A N<sub>Al</sub> center in aluminum nitride (charge -3, spin 1/2, about C1 symmetry, nucleus: Al with 4 N at 1.81 to 1.90 Å, 2.89 Å from the atom with the most spin) was studied in r2SCAN on HSE06 geometries (remark: the isotropic part lacks core polarization), where its isotropic ²⁷Al hyperfine coupling a equals -19.2 MHz and its axial ²⁷Al hyperfine coupling b (A∥ = a + 2b) equals 1.14 MHz.
Ge on Al's site in alpha-Al2O3 (R-3c) (charge 0, spin 1/2, about C3 symmetry, nucleus: Al with 6 O at 1.84 to 1.99 Å, 3.46 Å from the atom with the most spin, mean of 3 alike) was studied in PBEsol on HSE06 geometries (remark: this charge is never the stable one; the isotropic part lacks core polarization), where its isotropic ²⁷Al hyperfine coupling a equals 5.06 MHz and its axial ²⁷Al hyperfine coupling b (A∥ = a + 2b) equals 0.73 MHz.